Simulation summary

* amorphous 1:4:1 indium-gallium-zinc oxide, O atom (of those within 4 Å) whose 1s level changes most at an O vacancy (charge +2): r2SCAN with half a core hole (remark: such values missed their lab check; a learned potential made the glass; most sites include a lasting rearrangement of the glass) centroid of the O K-edge X-ray absorption spectrum from 528 to 548 eV, broadened by 1 eV, aligned to the experimental peak of ZnO and averaged over the 5 O sites coordinated by 1 In and 2 Ga 538.94 eV, spectral center of mass of the oxygen K-edge XAS within 528–548 eV, after 1 eV broadening and alignment to the measured ZnO peak, mean over the 3 oxygen sites whose bonded neighbors are 1 indium, 1 gallium and 1 zinc 538.75 eV, average defect-induced shift in the oxygen K-edge absorption onset over 34 sites, each referenced to the same atom without the defect -0.20 eV, change in onset energy of an atom's O K-edge absorption on introducing the defect, lowest of 34 sites -1.32 eV, defect-induced shift of the O K-edge XAS onset for the same atom (highest of 34 sites) 0.49 eV, 1σ spread in the O K-edge onset shift across 34 sites 0.48 eV